Simulation summary

According to r2SCAN+U+rVV10, fresnoite-type (NH4)2V3O8 has an energy of formation of -1.46 eV/atom. According to r²SCAN, Bi1 Mg2 O6 V1 (space group Cmcm, #63) has an energy of formation of -2.48 eV/atom. According to r²SCAN, Ca3 Lu4 O9 (space group R3, #146) has an energy of formation of -3.52 eV/atom. According to r²SCAN, Al2 S2 Se2 Zn1 (space group C2, #5) has an energy of formation of -1.09 eV/atom. At the r2SCAN+rVV10 level, Cl2 O1 Os1 (space group Immm, #71) shows an energy of formation of -0.89 eV/atom. At the r2SCAN+U level, Rh2O3(II)-type iron(III) oxide shows an energy of formation of -1.65 eV/atom. As measured, Fe2O3 (trigonal, R-3c) has a formation enthalpy of -822.2 kJ/mol (293 K). According to r2SCAN+U, Mo1 O4 Sr2 (space group Immm, #71) has an energy of formation of -2.76 eV/atom.